Calculated properties

At the GGA-PBE level, Ti$_{4}$LaSr$_{2}$NaO$_{12}$ [P-42m] shows a theoretical E$_{g}$^dir of 1.849 eV.
According to r2SCANh, YGa$_{2}$BN$_{4}$ [P3m1] has a theoretical electronic band gap of 2.3 eV.
According to PET-OMat-S (machine-learned potential), a nanosheet of MoSSe (uniaxially strained in-plane by +1%, normal to a shortest lattice vector) has an E(ε) − E(0) of 0.887 meV atom⁻¹ and a uniaxial stress as force per unit width (positive for tension) of 0.968 N/m.
At the SevenNet-l3i5 (machine-learned potential) level, Ga4Al2N3As3 [P3m1] shows a ΔE$_{f}$ of -0.2 eV atom⁻¹.
According to GGA-PBE, Au2AlPbO4 [P-6m2] has a volume of 14 Å³ per atom.
At the DFT-LDA level, Ni$_{3}$ISn$_{2}$N [R3m] (remark: doubtful: it includes the strain energy of another functional's geometry) shows a ΔE$_{f}$ of -0.1 eV atom⁻¹.
At the GGA-PBE level, ZnSr$_{2}$S$_{3}$ [Pnma] ((001)-plane biaxial strain: +2.4%) shows a theoretical electronic band gap of 2.3 eV.
At the GGA-PBEsol level, Cd$_{3}$Se$_{2}$Te [Cmc2$_{1}$] (uniaxial strain ε = -1.2% along [100]) shows a maximum distance from Te to its first-shell neighbors of 2.803 Å and a mean lateral strain ε$_{lat}$ of 0.419 %.
According to PW91, SnCdCa$_{2}$S$_{4}$ [P4/mmm] has a DOS within ~0.2 eV of E$_{F}$ of 0.086 states/eV per atom.
According to r2SCAN meta-GGA, Cu$_{2}$NbTi [P4mm] (using the TiMoCu$_{2}$ cell parameters) has an avg. NN distance r$_{NN}$ of 2.555 Å and a ⟨d⟩ from the Nb site to its 14 NNs of 2.849 Å.
At the MACE-MPA-0 (machine-learned potential) level, MgGaAlO$_{4}$ [R3m] shows a volume of 11 Å³ per atom.
According to GGA-PBE, AlFeY$_{2}$O$_{6}$ [Fm-3m] has a lattice parameter along the a axis of 7.448 Å, a mass per unit volume of 5.734 g cm⁻³, an avg. NN distance r$_{NN}$ of 2.009 Å, a shortest O nearest-neighbour distance of 1.851 Å and a maximum distance from O to its first-shell neighbors of 1.873 Å.
According to r2SCAN meta-GGA, TaBiSr$_{2}$O$_{6}$ [P4/mmm] has a ΔE$_{f}$ of -2.5 eV atom⁻¹.
At the SevenNet-l3i5 (machine-learned potential) level, Pd$_{6}$Ge$_{2}$Si [P-62m] (P-62m-ordered, unlike-pair fraction 42%) shows a volume of 15 Å³ per atom.
According to r2SCAN meta-GGA, MgY2GeS6 [P-6m2] has a DOS within ~0.2 eV of E$_{F}$ of 0.424 states/eV per atom.
At the DFT-LDA level, TaCrHfN$_{3}$ [P3m1] (using the HfTiTaN$_{3}$ cell parameters) shows an avg. NN distance r$_{NN}$ of 2.145 Å and a ⟨d⟩ from the Cr site to its 6 NNs of 2.095 Å.
At the GGA-PBEsol level, ZrWO5 [I4mm] (remark: doubtful) shows a hole eff. mass (directional harmonic avg.) of 1.552 m_0.
According to GW (G0W0 from PBE), 4H-SiC [P63mc] (+2% uniaxial strain along [0001]) has a theoretical E$_{g}$^dir of 4.182 eV. Measurements on unstrained SiC (cubic, F-43m) find a smallest direct gap of 6.0 eV (300 K).
According to GFN1-xTB (tight binding), ordered Sn$_{0.125}$Si$_{0.375}$Ge$_{0.5}$ [Amm2] ((001)-plane biaxial strain: -1%) has a volume of 24 Å³ per atom.
At the GGA-PBEsol level, Cd$_{3}$SnSe$_{2}$Te$_{2}$ [C2/m] shows a mass per unit volume of 7.056 g cm⁻³, an avg. NN distance r$_{NN}$ of 2.852 Å, a lattice parameter along the a axis of 13.82 Å, a b lattice parameter of 4.184 Å, a lattice parameter c of 7.201 Å and a β (conventional cell) of 100.6 °.
At the GGA-PBEsol level, SnZnO$_{3}$ [R32] (R32 phase prior to relaxation) shows a Θ$_{D}$ (elastic) of 429.7 K.
According to r2SCAN+D3(BJ), Pt3Se2Te4 [Cm] has a lattice parameter along the a axis of 12.44 Å, a b lattice parameter of 3.949 Å, a lattice parameter c of 8.625 Å, a mass per unit volume of 9.853 g cm⁻³, an avg. NN distance r$_{NN}$ of 2.619 Å and a β (conventional cell) of 94.39 °.
According to r2SCAN meta-GGA, Cd$_{4}$SSe$_{2}$Te [P3m1] ((0001)-plane biaxial strain: -0.5%) has an E(ε) − E(0) of 0.504 meV atom⁻¹ and an average in-plane stress (σ$_{xx}$ + σ$_{yy}$)/2 (tensile > 0) of -0.412 GPa.
According to GGA-PBE, PbSi5N8 [Pm] has a ΔE$_{f}$ of -0.5 eV atom⁻¹.
At the HSE06 hybrid DFT level, Na3GaF6 [Fm-3m] shows a theoretical E$_{g}$^dir of 7.849 eV.
At the PET-OMat-S (machine-learned potential) level, FePtGeSi [P21] (remark: without LO-TO splitting) shows a top zone-centre optical mode of 398 cm⁻¹.
At the GGA-PBE level, Au$_{3}$Co$_{2}$ [R-3m] (using the Co$_{2}$Cu$_{3}$ cell parameters) shows a DOS within ~0.2 eV of E$_{F}$ of 0.882 states/eV per atom, a spin polarization ratio near the Fermi energy of -68.50 % and a largest local magnetic moment (spin contribution) of 1.538 μ_B.
According to GGA-PBEsol, BAl$_{2}$N$_{3}$ [P3m1] has a Θ$_{D}$ (elastic) of 931.2 K.
At the GGA-PBEsol level, PdAuMg$_{6}$ [P4/mmm] shows a theoretical electronic band gap of 0.0 eV.
According to MS2, a sheet of Bi2Te3 has an ionization potential of 5.5 eV.
According to mBJ, ZnCd$_{2}$CaO$_{4}$ [P1] has a CBM effective mass of 0.38 m_0.
According to GGA-PBE, ZnCd$_{2}$F$_{6}$ [Immm] (at 6 gigapascals) has a CBM effective mass of 0.38 m_0.